Computed values

## Li2ThSe3 (R-3)
DFT-HSE06 results
theoretical VBM–CBM gap: 2.9 eV

## LiYbSb (Pnma)
r2SCAN+rVV10 results
theoretical VBM–CBM gap: 0.0 eV

## CsHoS₂ (P6₃/mmc)
DFT-HSE06 results
remark: 4f levels left out
theoretical VBM–CBM gap: 3.0 eV

## SrTaO₂N (Pmc2₁)
DD-r2SCANH with spin-orbit coupling results
theoretical VBM–CBM gap: 2.7 eV
experiment: SrTaO2N (perovskite, I4/mcm): optical gap = 2.1 eV (powder, from absorption onset wavelength, diffuse reflectance)

## LuCl3 (R-3)
HSE06+D3 results
theoretical VBM–CBM gap: 6.2 eV

## Bi₄OSe₂ (R3̄m)
r2SCAN+rVV10 results
theoretical VBM–CBM gap: 0.0 eV

## cubic antiperovskite Ca₃PN
DFT-HSE06 results
theoretical VBM–CBM gap: 1.6 eV

## FeO₂ (Pa3̄)
r2SCAN+U results
theoretical VBM–CBM gap: 0.0 eV

## CuSe₂Br (P2₁/c)
HSEsol results
theoretical VBM–CBM gap: 2.0 eV

## Li₇AlSi₂ (R3̄m)
DFT-PBE results
theoretical VBM–CBM gap: 0.0 eV

## CdSbS2Br (C2/m)
G0W0 with spin-orbit coupling results
theoretical VBM–CBM gap: 2.5 eV

## LuHfSbO6 (P321)
r2SCANh results
theoretical VBM–CBM gap: 5.2 eV

## monoclinic AgSbS₂ (C2/c)
DFT-HSE06 results
theoretical VBM–CBM gap: 2.0 eV
experiment: band gap = 1.7 eV (miargyrite)

## cotunnite-type PbBr₂ (Pnma)
G0W0 with spin-orbit coupling results
theoretical VBM–CBM gap: 4.0 eV
experiment: band gap = 4.23 eV (from exciton spectrum)

## RaS·8H₂O (P4)
r2SCAN+rVV10 results
theoretical VBM–CBM gap: 3.6 eV

## MoReCl₇ (P2/c)
r2SCAN+U+rVV10 results
theoretical VBM–CBM gap: 1.5 eV